{"formula": "CaPtGa4", "sg": "Cmcm", "xc": "DFT-r2SCAN", "interband contribution to ε2 at 3 eV": 13, "interband contribution to ε2 at 5 eV": 6.3}